Q: What does PET-OMat-S (machine-learned potential) give for D019 Ti3Sn [No. 194]?
A: The energy of formation is -0.3 eV/atom.

Task: estimate the HSE06 result for Au3Cd4 [No. 139].
Answer: density of states within about 0.2 eV of the Fermi level 0.235 states/eV per atom

Q: What does HSE06 give for Ru4CoIr7 [No. 5] (-3.6% uniaxial strain along [010])?
A: The volume is 13 Å³/atom.

Task: estimate the r²SCAN result for Ni3In2Bi [No. 191] (+1.5% biaxial strain in the (0001) plane).
Answer: density of states within about 0.2 eV of the Fermi level 0.694 states/eV per atom, energy relative to the unstrained cell 5.032 meV/atom and mean in-plane stress, positive in tension 3.054 GPa

Q: What does EAM (force field) give for Ti2Cu3Ag3 [No. 25] (-1.2% biaxial strain in the (001) plane)?
A: The volume is 16 Å³/atom.

Q: What does HSE12s give for TaNbV2C3 [R3m]?
A: The computed band gap is 0.0 eV.

Task: estimate the AM05 result for Li8In [No. 139] (remark: doubtful: the k-mesh, or the interpolation on it, may be too coarse).
Answer: density of states within about 0.2 eV of the Fermi level 0.401 states/eV per atom

Task: estimate the HSE06 result for CsKAu2Cl8 [No. 5] (+3% shear strain between [010] and [001]).
Answer: computed band gap 3.3 eV